According to binary-encounter-Bethe (BEB) theory on G0W0 levels//ωB97X-D3(BJ), gaseous Mg(tBu)2 (name: bis(tert-butyl)magnesium) (remark: not checked against measurements) has a total ionization cross section at an incident electron energy of 8 eV of 0.115 Å², a total ionization cross section at an incident electron energy of 10 eV of 0.899 Å², a total ionization cross section at an incident electron energy of 12 eV of 2.02 Å², a total ionization cross section at an incident electron energy of 15 eV of 5.08 Å², a total ionization cross section at an incident electron energy of 20 eV of 11.7 Å² and a total ionization cross section at an incident electron energy of 30 eV of 20.6 Å².
According to LAK on r²SCAN geometries, an In atom (bonded to 5 O; 2.45 Å from the defect) at an O vacancy (charge +2; the missing O was bonded to 3 In and 1 Ga; nearest metals Ga at 2.0 Å, In at 2.3 Å, In at 2.4 Å, In at 2.9 Å and In at 3.5 Å) in a-InGaZnO (In:Ga:Zn = 10:1:1) (remark: such values missed their lab check, which had only other elements; a learned potential made the glass; includes a lasting rearrangement of the glass; the sign means little, as η is near 1) has a ¹¹⁵In quadrupolar coupling constant C_Q of -189 MHz.
According to DFT-r2SCAN, an O atom (bonded to 1 In and 2 Zn; 1.98 Å from the defect) at interstitial H (charge +1; as a hydroxyl; nearest metals Zn at 2.5 Å, In at 2.6 Å, In at 2.7 Å, In at 2.9 Å and In at 3.1 Å) in a-In-Zn-O (cation ratio In:Zn = 5:1) (remark: not checked against measurements; a learned potential made the glass; without the cell's charged background, about 0.2 eV higher per unit of positive charge; with the core hole its sign may differ) has an initial-state O 1s core-level shift (CLS) from the mean O binding energy in the defect-free film of -0.32 eV and an initial-state ΔBE(O 1s) vs. the same atom without the defect of -0.02 eV.
At the DFT (LDA) level, single-layer In2Te3 with an α-In2Se3-type structure (relaxed from a polar starting structure with the fourfold-coordinated metal at the bottom and the sixfold-coordinated one on top) (remark: not checked against measurements; another form is lower than the polar one) shows a lattice constant of 4.267 Å, a distance between the top and bottom atomic planes of 7.28 Å, a z of the middle anion minus the mean metal z of 0.473 Å, a 2D sheet polarization normal to the plane (positive toward the top) of -8.19 pC/m and an electric potential of the vacuum above relative to the vacuum below of -0.925 V.
At the RPBE ΔSCF on r²SCAN+rVV10 geometries level, a Sn atom (bonded to Ir of the surface) of intact adsorbed SnCl4 on clean Ir(111) (areal coverage of 0.98 per square nanometer) (remark: not checked against measurements; partly dissociated, with a bond stretched by over 18%; at best metastable, as a reacted form is lower) shows a XPS chemical shift of Sn 3d5/2 vs. Sn bonded to 4 Cl in SnCl4(g) (adsorbate-free surface work function added) of -4.12 eV.
At the DFT-r2SCAN level, Zn in solid solution in ZrB2 (P6/mmm) (chemical-potential range limited by precipitation of the pure elements or by vacancies forming spontaneously, without other compounds as competing phases) (remark: this method missed its lab check; may not be converged with the cell's size; this route is in doubt) shows an equilibrium activation energy Q for diffusion via Zr vacancies in the Zr-rich limit, measured from its lowest-energy site of 13.27 eV and a B-rich equilibrium activation enthalpy of diffusion via V_Zr, with its most stable site as the zero of energy of 6.60 eV.
At the DFT-HSE06 level, V_O near the interfaces of a ZrO2/SiO2 bilayer on Si(001) (2.8 Å into the amorphous ZrO2 from interface 3, the second interface of SiO2 with ZrO2, at a site bonded to 4 Zr, Fermi level at the VBM of Si, against O2 molecules) (remark: one site in one model; not checked against measurements) shows a formation energy of the defect with charge q = +1 of 5.63 eV and a formation energy of the defect with charge q = 0 of 6.01 eV.
According to r²SCAN+rVV10, the band of the symmetric C-H stretch of CH3 bonded to C (2 modes per cell) at the reacting site after the step O-H* + Ru(EtCp)(dmpd) → O-Ru(dmpd)* + EtCpH (dmpd = 2,4-dimethylpentadienyl) on α-cristobalite SiO2(101) slab bearing 4.9 single silanols (≡Si-OH) per square nanometer of surface (1.6 nm² per periodic cell) (remark: not checked against measurements; the product may have lower forms) has an infrared intensity per cell for polarization perpendicular to the surface of 11 km/mol.